IrNiGeSi [Pmn21]; DFT (LDA); ΔE_f: -0.52 eV atom⁻¹
ReCu2Cl6 [R-3]; rVV10 (remark: not the ground state); ΔE_f: -0.71 eV atom⁻¹
SrAl2Si2 [P-3m1]; DFT-r2SCAN (remark: doubtful: it includes the strain energy of another functional's geometry); ΔE_f: -0.36 eV atom⁻¹
BaSr2MnF10 [Cmcm]; PBE+U; ΔE_f: -3.48 eV atom⁻¹
ordered SrZrSe1.5Te1.5 [Amm2]; DFT-PBE; ΔE_f: -1.31 eV atom⁻¹
rock-salt RbF [Fm-3m]; SevenNet-0 (machine-learned potential); ΔE_f: -2.65 eV atom⁻¹ [experimental value: formation enthalpy = -549 kJ/mol (298 K)]
GeSi5C5Sn [P3m1]; DFT-PBE (remark: doubtful: it includes the strain energy of another functional's geometry); ΔE_f: 0.29 eV atom⁻¹
LiBaV2F11 [I4/m]; PBE+U; ΔE_f: -3.23 eV atom⁻¹
CdZnAsCl [R3m]; DFT-PBEsol; ΔE_f: -0.39 eV atom⁻¹
LiAgCl2 [R-3m]; PBE+D3(BJ) (remark: doubtful: it includes the strain energy of another functional's geometry); ΔE_f: -1.21 eV atom⁻¹
Zr3TaFe2B [Fd-3m]; DFT-PBE; ΔE_f: -0.19 eV atom⁻¹
ordered Sn0.25Ge0.75Se0.5Te0.5 [Pm]; DFT-r2SCAN (remark: doubtful: it includes the strain energy of another functional's geometry); ΔE_f: -0.14 eV atom⁻¹